Calculated properties

ZnSnF₄ (C2) | rev-vdW-DF2 | formation energy -2.35 eV per atom